Relaxed structures from a DFT study of interstitial Ni at the Ga core of the perfect 60° dislocation in GaP (F-43m)

They can include metastable forms and reference structures, such as a clean host or a free molecule. Learned potentials proposed many of the starting structures, and made any amorphous part.

The defect in the dipole's cell (Ga288NiP288), relaxed in r2SCAN:
577
Lattice="18.2202 -18.9769 -0.8794 21.7806 18.9769 0.4988 0 0 15.4207" pbc="T T T"
P 22.13 -3.561 -0.013
Ga 17.613 -2.765 -0.016
Ga 24.343 -2.735 -0.024
P 20.073 -6.72 0.145
Ga 22.292 -5.933 0.124
P 15.466 -3.606 0.067
P 19.855 -16.209 0.194
Ga 15.507 -15.416 0.248
Ga 22.144 -15.414 0.193
P 22.301 -13.041 0.22
Ga 24.574 -12.284 0.239
Ga 17.869 -12.248 0.247
P 17.91 -9.886 0.247
P 24.628 -9.888 0.219
Ga 20.126 -9.087 0.205
P 26.909 -6.695 0.228
Ga 15.637 -5.953 0.203
P 29.217 -3.306 0.228
P 15.653 -13.057 0.305
Ga 26.891 -9.105 0.273
Ga 29.152 -5.776 0.276
P 10.66 -0.658 0.266
Ga 13.528 -9.118 0.361
P 13.472 -6.791 0.362
Ga 11.184 -2.927 0.386
P 11.331 -9.895 0.483
Ga 31.643 -2.637 0.495
Ga 9.108 -6.131 0.589
P 38.894 -0.418 0.639
P 6.885 -6.783 0.695
P 9.095 -3.843 0.709
P 32.253 -0.31 0.71
Ga 34.563 0.427 0.67
Ga 4.982 -2.749 0.845
P 35.064 2.761 0.807
Ga 33.122 6.771 0.925
P 5.519 -0.431 1.039
Ga 7.867 0.296 1.046
Ga 1.174 0.423 1.013
Ga 30.906 3.814 0.965
P 30.896 6.109 1.023
P 8.489 2.628 1.109
P 28.747 3.008 1.116
Ga 28.669 9.881 1.124
Ga 10.911 3.313 1.232
P 10.882 5.768 1.216
Ga 26.498 6.81 1.197
P 13.137 9.079 1.241
P 26.463 9.134 1.217
P 24.337 5.953 1.305
Ga 13.126 6.654 1.286
P 19.874 9.085 1.332
Ga 15.39 9.876 1.309
Ga 22.09 9.889 1.307
P 22.148 12.25 1.338
P 15.456 12.269 1.318
Ga 24.364 13.068 1.299
P 15.62 2.728 1.408
P 22.313 2.756 1.443
Ga 17.833 3.546 1.435
Ga 24.462 3.603 1.359
P 17.693 5.917 1.359
Ga 19.909 6.72 1.355
Ga 17.726 13.038 1.357
P 17.923 15.406 1.42
P 24.534 15.423 1.378
Ga 20.208 16.216 1.425
P 13.861 -0.513 1.493
Ga 16.008 0.371 1.589
Ga 22.694 0.407 1.643
P 20.526 -0.42 1.666
P 27.162 -0.342 1.693
P 18.761 -3.571 1.928
Ga 20.948 -2.768 1.888
P 25.575 -3.516 1.959
Ga 14.344 -2.81 1.975
Ga 27.83 -2.66 2.044
Ga 29.071 0.871 1.958
Ga 18.789 -15.405 2.129
Ga 21.196 -12.246 2.148
P 21.246 -9.874 2.135
Ga 23.488 -9.092 2.133
P 16.749 -6.741 2.13
P 23.452 -6.709 2.07
Ga 18.938 -5.931 2.063
Ga 25.691 -5.903 2.1
P 16.542 -16.23 2.163
P 18.955 -13.041 2.167
Ga 14.6 -12.239 2.246
P 28.008 -9.936 2.216
Ga 16.812 -9.093 2.179
P 30.278 -6.625 2.233
P 14.616 -9.899 2.274
Ga 12.373 -6.03 2.305
P 12.254 -3.711 2.292
Ga 10.229 -9.157 2.433
Ga 32.565 -5.887 2.364
P 32.73 -3.499 2.424
P 10.203 -6.853 2.49
Ga 35.071 -2.751 2.476
Ga 5.845 -5.967 2.646
P 35.575 -0.414 2.587
Ga 37.863 0.405 2.576
P 5.931 -3.631 2.747
Ga 8.142 -2.972 2.676
Ga 31.362 0.693 2.677
Ga 34.102 3.645 2.753
P 34.177 5.973 2.832
P 2.206 -0.398 2.935
P 31.899 2.966 2.863
P 8.76 -0.706 2.998
Ga 4.499 0.411 2.964
P 5.012 2.749 2.998
Ga 7.364 3.47 3.032
Ga 29.805 6.839 2.973
P 29.775 9.146 3.03
Ga 27.65 3.765 3.065
P 7.468 5.868 3.053
P 27.609 6.075 3.107
Ga 9.755 6.612 3.128
P 12.171 2.607 3.196
P 14.304 5.885 3.234
Ga 23.228 6.743 3.235
P 16.521 9.08 3.244
P 23.185 9.096 3.227
Ga 12.015 9.916 3.152
Ga 25.379 9.915 3.16
P 25.414 12.255 3.21
Ga 12.617 0.237 3.311
P 25.57 2.807 3.292
Ga 14.405 3.494 3.297
P 21.037 5.928 3.284
Ga 16.541 6.698 3.274
Ga 18.759 9.873 3.26
P 18.826 12.243 3.281
Ga 21.067 13.045 3.276
P 21.263 15.408 3.342
Ga 23.51 16.241 3.321
P 18.999 2.752 3.383
Ga 21.184 3.567 3.354
P 17.191 -0.425 3.56
P 23.849 -0.415 3.61
Ga 19.364 0.397 3.555
Ga 25.979 0.481 3.571
P 22.119 -3.564 3.848
Ga 17.617 -2.766 3.833
Ga 24.337 -2.762 3.84
P 15.469 -3.606 3.919
P 19.855 -16.209 4.049
Ga 22.144 -15.413 4.048
P 20.069 -6.722 4
Ga 22.286 -5.933 3.979
P 29.167 -3.294 4.047
Ga 15.506 -15.416 4.103
P 22.301 -13.04 4.075
Ga 24.575 -12.281 4.093
Ga 17.869 -12.248 4.102
P 17.909 -9.887 4.102
P 24.625 -9.883 4.072
Ga 20.125 -9.088 4.06
Ga 26.88 -9.079 4.115
P 26.883 -6.651 4.055
Ga 15.637 -5.953 4.057
Ga 29.136 -5.76 4.123
P 10.659 -0.658 4.12
P 15.653 -13.057 4.16
Ga 13.528 -9.118 4.215
P 13.472 -6.791 4.216
Ga 11.182 -2.927 4.241
P 11.331 -9.894 4.338
Ga 31.625 -2.633 4.336
Ga 9.108 -6.131 4.444
P 6.885 -6.783 4.55
P 38.894 -0.418 4.495
Ga 34.561 0.428 4.525
P 9.094 -3.843 4.564
P 32.247 -0.309 4.564
Ga 4.983 -2.749 4.7
P 35.063 2.761 4.662
Ga 30.906 3.815 4.821
Ga 33.122 6.771 4.78
P 5.519 -0.431 4.894
Ga 7.867 0.296 4.901
Ga 1.175 0.423 4.869
P 30.897 6.11 4.878
P 8.49 2.627 4.964
P 28.748 3.01 4.972
Ga 28.669 9.882 4.979
Ga 10.912 3.309 5.088
P 10.885 5.763 5.072
Ga 13.127 6.653 5.141
Ga 26.498 6.812 5.051
P 13.138 9.079 5.098
P 26.463 9.135 5.071
Ga 24.459 3.61 5.211
P 17.694 5.917 5.213
P 24.336 5.957 5.159
Ga 19.909 6.72 5.206
P 19.874 9.085 5.186
Ga 15.392 9.875 5.165
Ga 22.091 9.889 5.163
P 22.148 12.249 5.194
P 15.457 12.268 5.175
Ga 17.727 13.037 5.213
Ga 24.364 13.068 5.154
P 24.535 15.423 5.233
P 13.861 -0.513 5.346
P 15.62 2.728 5.262
P 22.309 2.764 5.294
Ga 17.833 3.546 5.287
P 17.924 15.406 5.277
Ga 20.209 16.216 5.281
Ga 16.008 0.37 5.441
P 20.521 -0.418 5.52
P 27.158 -0.335 5.548
Ga 22.685 0.419 5.488
Ga 20.937 -2.766 5.741
P 18.753 -3.571 5.783
P 25.567 -3.509 5.817
Ga 14.344 -2.811 5.827
Ga 29.068 0.875 5.817
P 23.449 -6.708 5.925
Ga 18.936 -5.931 5.918
Ga 27.823 -2.653 5.897
P 16.542 -16.23 6.018
Ga 18.789 -15.405 5.984
P 18.954 -13.041 6.022
Ga 21.196 -12.246 6.003
P 21.245 -9.874 5.99
Ga 16.811 -9.093 6.034
Ga 23.486 -9.092 5.99
P 16.747 -6.741 5.985
Ga 25.685 -5.898 5.957
Ga 14.6 -12.239 6.101
P 14.616 -9.899 6.129
P 28.003 -9.928 6.056
P 30.269 -6.617 6.079
P 12.254 -3.711 6.146
Ga 12.374 -6.03 6.161
Ga 32.558 -5.885 6.215
Ga 10.23 -9.156 6.288
P 10.204 -6.852 6.346
P 32.716 -3.496 6.27
Ga 35.065 -2.75 6.327
P 35.572 -0.414 6.442
Ga 37.861 0.405 6.431
Ga 5.846 -5.967 6.502
Ga 8.143 -2.972 6.531
Ga 31.359 0.694 6.533
P 5.931 -3.63 6.603
Ga 34.101 3.645 6.609
P 31.898 2.966 6.719
P 34.177 5.973 6.687
P 2.207 -0.398 6.79
Ga 4.5 0.411 6.819
Ga 29.806 6.842 6.828
P 8.761 -0.706 6.854
P 5.012 2.749 6.853
Ga 7.365 3.471 6.886
Ga 27.651 3.773 6.919
P 7.467 5.869 6.907
P 29.776 9.148 6.885
P 27.61 6.081 6.962
Ga 9.754 6.617 6.976
Ga 12.011 9.921 7.003
Ga 25.38 9.915 7.015
P 12.173 2.606 7.052
P 25.568 2.824 7.145
P 14.305 5.884 7.089
P 21.035 5.935 7.137
Ga 16.542 6.697 7.129
Ga 23.229 6.743 7.092
P 16.522 9.079 7.099
P 23.186 9.096 7.083
Ga 18.761 9.871 7.116
P 18.828 12.241 7.137
P 25.415 12.255 7.065
Ga 21.068 13.045 7.132
Ga 12.618 0.237 7.167
P 18.996 2.755 7.237
Ga 14.407 3.493 7.152
Ga 21.178 3.579 7.203
P 21.264 15.407 7.197
Ga 23.511 16.24 7.176
P 17.186 -0.424 7.414
Ga 19.357 0.401 7.406
Ga 25.976 0.505 7.418
P 23.836 -0.374 7.461
P 22.11 -3.56 7.702
Ga 17.609 -2.765 7.685
Ga 24.303 -2.706 7.659
Ga 22.286 -5.932 7.835
P 15.464 -3.607 7.774
P 19.855 -16.21 7.904
Ga 22.144 -15.414 7.903
P 22.3 -13.041 7.93
Ga 24.574 -12.283 7.948
P 24.624 -9.886 7.926
Ga 20.124 -9.088 7.915
P 20.069 -6.72 7.855
P 26.887 -6.671 7.9
Ga 15.638 -5.953 7.913
P 29.169 -3.296 7.9
Ga 15.506 -15.416 7.959
P 15.652 -13.057 8.015
Ga 17.868 -12.249 7.957
P 17.908 -9.887 7.957
Ga 26.883 -9.091 7.964
Ga 29.134 -5.766 7.98
P 10.66 -0.658 7.976
Ga 13.529 -9.118 8.071
P 13.472 -6.79 8.072
Ga 11.184 -2.927 8.096
P 11.332 -9.893 8.193
Ga 31.624 -2.633 8.192
Ga 9.109 -6.131 8.3
P 38.893 -0.418 8.349
P 6.886 -6.782 8.405
P 9.096 -3.843 8.419
P 32.246 -0.31 8.419
Ga 34.56 0.427 8.381
P 35.062 2.761 8.517
Ga 4.983 -2.749 8.555
Ga 33.123 6.772 8.635
P 5.52 -0.431 8.749
Ga 1.174 0.423 8.723
Ga 30.908 3.818 8.676
P 30.898 6.113 8.733
Ga 7.868 0.296 8.756
P 8.49 2.628 8.819
P 28.748 3.019 8.827
Ga 28.67 9.882 8.835
Ga 10.912 3.313 8.941
P 10.883 5.768 8.924
Ga 26.499 6.813 8.908
P 13.136 9.081 8.949
P 26.463 9.136 8.928
P 24.338 5.957 9.017
Ga 13.126 6.655 8.995
P 19.875 9.084 9.043
Ga 15.39 9.876 9.018
Ga 22.091 9.889 9.018
P 22.149 12.249 9.049
P 15.454 12.27 9.026
Ga 24.365 13.068 9.009
P 15.621 2.728 9.118
P 22.301 2.789 9.145
Ga 17.833 3.547 9.144
Ga 24.463 3.608 9.074
P 17.694 5.917 9.069
Ga 19.91 6.719 9.064
Ga 17.725 13.037 9.067
P 17.921 15.406 9.127
P 24.535 15.423 9.089
Ga 20.207 16.216 9.134
P 13.861 -0.513 9.204
Ga 16.008 0.371 9.298
Ga 22.662 0.457 9.335
P 20.513 -0.411 9.372
P 27.149 -0.317 9.381
P 18.742 -3.572 9.635
P 25.549 -3.565 9.578
Ga 20.919 -2.76 9.59
Ga 14.345 -2.81 9.685
Ga 27.825 -2.619 9.717
Ga 29.065 0.882 9.663
Ga 18.788 -15.407 9.839
P 21.241 -9.88 9.846
Ga 23.481 -9.103 9.845
P 16.749 -6.741 9.842
P 23.442 -6.723 9.778
Ga 18.939 -5.932 9.776
Ga 25.68 -5.934 9.797
P 16.541 -16.231 9.874
P 18.952 -13.043 9.878
Ga 21.193 -12.25 9.858
P 28.002 -9.928 9.913
Ga 16.812 -9.093 9.89
P 30.271 -6.622 9.934
Ga 14.6 -12.239 9.957
P 14.616 -9.899 9.984
Ga 12.374 -6.03 10.016
P 12.255 -3.711 10.002
Ga 10.23 -9.157 10.143
Ga 32.559 -5.887 10.07
P 32.72 -3.498 10.123
P 10.204 -6.853 10.201
Ga 35.067 -2.752 10.181
P 35.572 -0.415 10.297
Ga 37.861 0.404 10.286
Ga 5.846 -5.967 10.357
Ga 8.144 -2.971 10.386
Ga 31.354 0.693 10.387
P 5.932 -3.63 10.458
Ga 34.101 3.645 10.464
P 34.177 5.973 10.542
P 2.207 -0.398 10.645
P 31.898 2.965 10.573
P 8.761 -0.705 10.709
Ga 4.5 0.411 10.674
P 5.012 2.749 10.708
Ga 7.365 3.471 10.741
Ga 29.805 6.839 10.684
P 29.775 9.147 10.741
Ga 27.646 3.768 10.777
P 7.467 5.869 10.762
P 27.608 6.078 10.819
Ga 9.754 6.618 10.832
P 12.172 2.608 10.906
P 14.304 5.886 10.944
Ga 23.229 6.744 10.949
P 23.186 9.097 10.938
Ga 12.011 9.919 10.857
Ga 25.38 9.916 10.871
P 25.415 12.255 10.921
Ga 12.618 0.238 11.022
P 25.572 2.8 11.005
Ga 14.406 3.494 11.007
P 21.036 5.934 10.997
Ga 16.541 6.698 10.985
P 16.52 9.081 10.953
Ga 18.759 9.871 10.971
P 18.826 12.242 10.991
Ga 21.067 13.045 10.986
Ga 23.51 16.24 11.031
P 18.997 2.755 11.095
Ga 21.179 3.576 11.071
P 21.263 15.407 11.051
P 17.188 -0.424 11.272
P 23.804 -0.333 11.292
Ga 19.358 0.402 11.267
Ga 25.982 0.463 11.285
Ga 24.182 -2.66 11.425
Ga 17.613 -2.764 11.547
P 15.467 -3.606 11.632
P 22.067 -3.574 11.558
Ni 26.382 -3.282 11.586
P 20.075 -6.721 11.713
Ga 22.3 -5.944 11.697
P 19.855 -16.21 11.759
Ga 15.506 -15.416 11.814
Ga 22.144 -15.414 11.758
P 22.3 -13.042 11.785
Ga 24.574 -12.284 11.804
Ga 17.869 -12.249 11.813
P 17.909 -9.887 11.813
P 24.625 -9.887 11.782
Ga 20.125 -9.089 11.772
Ga 26.883 -9.086 11.822
P 26.885 -6.662 11.764
Ga 15.638 -5.953 11.769
Ga 29.141 -5.769 11.836
P 29.173 -3.312 11.765
P 10.66 -0.658 11.831
P 15.653 -13.057 11.871
Ga 13.528 -9.118 11.926
P 13.472 -6.791 11.927
P 11.331 -9.895 12.049
Ga 11.184 -2.927 11.952
Ga 31.646 -2.63 12.051
Ga 9.108 -6.13 12.155
P 38.893 -0.418 12.204
Ga 34.561 0.429 12.236
P 6.885 -6.783 12.26
P 9.096 -3.843 12.274
P 32.246 -0.305 12.275
Ga 4.982 -2.749 12.41
P 35.063 2.762 12.373
Ga 30.906 3.814 12.532
Ga 33.122 6.771 12.49
P 5.519 -0.431 12.604
Ga 7.868 0.296 12.611
Ga 1.174 0.423 12.578
P 30.897 6.109 12.588
P 8.49 2.628 12.674
P 28.748 3.009 12.681
Ga 28.67 9.882 12.69
Ga 10.911 3.313 12.797
P 10.883 5.768 12.78
Ga 13.126 6.655 12.85
Ga 26.498 6.812 12.763
P 13.135 9.081 12.804
P 26.463 9.135 12.783
Ga 24.464 3.605 12.924
P 17.693 5.918 12.925
P 24.338 5.954 12.871
Ga 19.909 6.72 12.922
P 19.874 9.085 12.898
Ga 15.389 9.876 12.873
Ga 22.091 9.889 12.874
P 22.148 12.25 12.904
P 15.455 12.269 12.881
Ga 17.725 13.037 12.922
Ga 24.364 13.068 12.865
P 24.534 15.423 12.944
P 15.62 2.729 12.974
P 22.307 2.774 13.013
Ga 17.833 3.547 13.001
P 17.922 15.406 12.983
Ga 20.207 16.216 12.989
P 13.862 -0.513 13.059
P 20.517 -0.414 13.235
Ga 16.009 0.371 13.155
Ga 22.674 0.432 13.214
P 27.17 -0.359 13.268
P 18.749 -3.571 13.499
Ga 14.345 -2.81 13.541
Ga 20.928 -2.76 13.47
Ga 29.061 0.878 13.537
P 23.466 -6.711 13.642
Ga 18.939 -5.932 13.631
P 25.695 -3.587 13.635
P 16.542 -16.23 13.729
Ga 18.789 -15.406 13.694
P 18.955 -13.041 13.733
Ga 21.196 -12.247 13.714
P 21.247 -9.875 13.701
Ga 16.812 -9.093 13.745
Ga 23.489 -9.094 13.701
P 16.748 -6.741 13.696
Ga 25.725 -5.947 13.709
Ga 27.907 -2.658 13.675
Ga 14.6 -12.239 13.812
P 14.616 -9.899 13.839
P 28.003 -9.929 13.771
P 30.276 -6.626 13.791
Ga 12.374 -6.03 13.871
Ga 32.562 -5.887 13.926
P 12.255 -3.711 13.857
Ga 10.23 -9.157 13.998
P 32.727 -3.498 13.986
Ga 35.07 -2.752 14.038
P 10.204 -6.853 14.056
Ga 37.862 0.404 14.14
Ga 5.845 -5.967 14.212
Ga 8.143 -2.971 14.242
P 35.574 -0.415 14.151
Ga 31.355 0.692 14.248
P 5.931 -3.63 14.313
Ga 34.101 3.645 14.32
P 31.898 2.964 14.429
P 34.176 5.973 14.397
P 2.206 -0.398 14.5
Ga 4.499 0.411 14.529
Ga 29.806 6.84 14.539
P 8.761 -0.705 14.564
P 5.012 2.749 14.563
Ga 7.365 3.471 14.597
Ga 27.651 3.768 14.629
P 7.467 5.868 14.618
P 29.776 9.147 14.596
P 27.61 6.078 14.673
Ga 9.754 6.618 14.688
Ga 12.012 9.916 14.715
Ga 25.379 9.915 14.726
P 12.171 2.608 14.762
P 14.303 5.886 14.8
Ga 16.54 6.698 14.84
Ga 23.229 6.742 14.803
P 16.52 9.081 14.809
P 23.186 9.095 14.793
Ga 18.759 9.872 14.826
P 18.826 12.242 14.846
P 25.414 12.254 14.776
Ga 21.067 13.046 14.841
Ga 12.617 0.238 14.877
P 25.572 2.809 14.857
Ga 14.406 3.494 14.863
Ga 21.182 3.572 14.928
P 21.036 5.931 14.853
P 21.262 15.408 14.907
Ga 23.51 16.241 14.886
P 18.998 2.754 14.952
P 17.19 -0.425 15.129
Ga 19.361 0.4 15.126
Ga 25.989 0.484 15.137
P 23.851 -0.399 15.166
